Formula; Space group; Functional; Rigidity modulus [GPa]; E-modulus [GPa]; Poisson's ratio ν; D_calc [g cm⁻³]; Modulus of hydrostatic compression [GPa]; Ranganathan–Ostoja-Starzewski anisotropy index; measured
Zr5CSb3; P63/mcm, hexagonal; r2SCAN meta-GGA; 67.2; 171; 0.27; 7.70; 123; 0.09; -
magnesium iron rhodium germanide Mg2FeRh4Ge; P4/mmm, tetragonal; r2SCAN meta-GGA; 92.1; 236; 0.28; 8.83; 179; 0.02; -
scandium gallium silicide Sc6GaSi2; Immm, orthorhombic; r2SCAN meta-GGA; 52.7; 130; 0.23; 3.56; 81.3; 0.18; -
Mg-Pt-Al compound Mg2Pt3Al2; R-3m, rhombohedral; r2SCAN meta-GGA; 71.1; 181; 0.27; 9.99; 130; 0.11; -
cubic perovskite PbZrO3; -; r2SCAN meta-GGA; 85.3; 219; 0.29; 7.99; 171; 0.31; "density 7.9826 g/cm³ (cubic perovskite, 520 K, X-ray density from lattice constant); PbZrO3 (Pbam): bulk modulus 102 GPa"
Ce-Ni-Sn compound CeNiSn; P63/mmc, hexagonal; r2SCAN meta-GGA; 28.8; 76.3; 0.33; 7.80; 65.1; 1.2; -
C8H7NO4S; P-1; r2SCAN+rVV10; 6.4; 16.8; 0.32; 1.72; 13.3; 12; -
barium magnesium bismuth hydride BaMgBiH; P3m1, trigonal; r2SCAN+rVV10; 24.8; 60.0; 0.21; 5.85; 32.0; 1.0; -
yttrium molybdenum oxide Y2MoO5; Pnma, orthorhombic; r2SCAN+U; 110; 279; 0.27; 6.46; 197; 0.09; -
Y2MnPt3Si4; P-4m2; r2SCAN meta-GGA; 61.7; 162; 0.32; 9.05; 147; 0.29; -
vanadium silicide V3Si2; P4/mbm, tetragonal; r2SCAN meta-GGA; 130; 315; 0.21; 5.32; 181; 0.11; -
manganese indium chromium sulfide MnInCr4S8; F-43m, cubic; r2SCAN meta-GGA; 34.1; 90.0; 0.32; 3.96; 83.1; 0.43; -
Zr5C4N; R-3m, rhombohedral; r2SCAN meta-GGA; 179; 428; 0.20; 6.67; 235; 0.00; -
Co5RhAl6; Cmmm; r2SCAN meta-GGA; 128; 310; 0.21; 6.59; 177; 0.19; -
Pt-Zn-Al compound Pt3Zn2Al; Cmmm, orthorhombic; r2SCAN meta-GGA; 80.0; 212; 0.32; 14.5; 199; 0.38; -
NiRhAl2; P4/mmm; r2SCAN meta-GGA; 90.2; 234; 0.30; 7.15; 194; 1.0; -
Zr-Ni-Pd-Al compound Zr2NiPd3Al2; P3m1, trigonal; r2SCAN meta-GGA; 52.6; 142; 0.35; 7.75; 158; 0.15; -
calcium copper gold nitride Ca2CuAuN; P4/mmm, tetragonal; r2SCAN meta-GGA; 39.0; 100; 0.28; 6.42; 75.9; 0.56; -
Y2PtCu; Pmn21; r2SCAN meta-GGA; 30.2; 81.8; 0.35; 8.30; 91.8; 0.16; -
lanthanum palladium germanide LaPdGe2; Cmcm, orthorhombic; r2SCAN meta-GGA; 42.2; 110; 0.31; 7.66; 95.9; 0.19; -
FeCoRh6; P4/mmm; r2SCAN meta-GGA; 119; 309; 0.29; 11.3; 248; 0.91; -
NiTi(PO4)2; R3, rhombohedral; r2SCAN+U; 63.7; 166; 0.31; 3.44; 142; 0.07; -
cobalt boride CoB; Pnma, orthorhombic; r2SCAN meta-GGA; 165; 424; 0.28; 7.67; 325; 0.23; density 7.25 g/cm³ (orthorhombic)
Cu-Zn compound Cu2Zn; Cmmm, orthorhombic; r2SCAN meta-GGA; 48.1; 130; 0.35; 8.81; 143; 2.9; Cu2Zn (phase not stated): Young's modulus 99.665 GPa (transverse vibrations)